First-principles data

TcFe3Al2 (space group No. 65) by DFT-r2SCAN -> density 6.79 g/cm³, energy above competing phases 130 meV/atom, cohesive energy 4.73 eV/atom, states at Fermi level 0.62 per eV per atom
ZrTaOs (space group No. 129) by DFT-r2SCAN -> density 14.30 g/cm³, energy above competing phases 72 meV/atom, cohesive energy 7.65 eV/atom, states at Fermi level 0.40 per eV per atom
Nb16H (space group No. 115), spin polarization neglected by DFT-r2SCAN -> density 8.47 g/cm³, cohesive energy 6.22 eV/atom, states at Fermi level 1.264 per eV per atom
Cu5Au6In (space group No. 10) by DFT-r2SCAN -> density 14.57 g/cm³, energy above competing phases 27 meV/atom, cohesive energy 3.60 eV/atom, states at Fermi level 0.29 per eV per atom
NiRhSb6 (space group No. 12) by DFT-PBEsol -> density 7.65 g/cm³, energy above competing phases 20 meV/atom, states at Fermi level 0.38 per eV per atom
Lu16Cu15CrO48 (space group No. 1) by r²SCAN+U -> density 8.77 g/cm³, energy above competing phases 79 meV/atom
Mn6Si2B (space group P-62m) by DFT-r2SCAN -> density 6.11 g/cm³, energy above competing phases 37 meV/atom, cohesive energy 4.18 eV/atom, states at Fermi level 0.44 per eV per atom
ordered Zr0.5Ti1.5Sb (space group No. 107) by DFT-r2SCAN -> density 6.68 g/cm³, energy above competing phases 23 meV/atom, cohesive energy 4.74 eV/atom, states at Fermi level 0.67 per eV per atom
Al32AsN31 (space group No. 215) by DFT-r2SCAN -> density 3.32 g/cm³, energy above competing phases 79 meV/atom, cohesive energy 5.68 eV/atom
Sc2Mo (space group No. 11), spin polarization neglected by DFT-r2SCAN -> density 4.98 g/cm³, cohesive energy 4.37 eV/atom, states at Fermi level 1.142 per eV per atom
GdV3O9 (space group No. 11) by r²SCAN+rVV10 -> density 5.39 g/cm³, energy above competing phases 88 meV/atom, cohesive energy 6.22 eV/atom
antiperovskite Fe3PdN by DFT-r2SCAN -> density 8.38 g/cm³, energy above competing phases -29 meV/atom, cohesive energy 4.72 eV/atom, states at Fermi level 0.66 per eV per atom
CdMoTeO6 (space group No. 113) by r²SCAN+rVV10 -> density 5.76 g/cm³, energy above competing phases 9 meV/atom, cohesive energy 4.67 eV/atom; vs observed: density = 5.682 g/cm³ (tetragonal, X-ray density)
Ba4Co3O10 (space group No. 64) by DFT-r2SCAN -> density 6.24 g/cm³, energy above competing phases 44 meV/atom, cohesive energy 5.09 eV/atom
PmBr3 (space group P63/mmc) by r²SCAN+rVV10 -> density 4.13 g/cm³, energy above competing phases 137 meV/atom; vs observed: PmBr3 (PuBr3 type, Cmcm): density = 5.38 g/cm³
Hf2C (space group No. 166) by DFT-r2SCAN -> density 12.50 g/cm³, cohesive energy 7.52 eV/atom, states at Fermi level 0.651 per eV per atom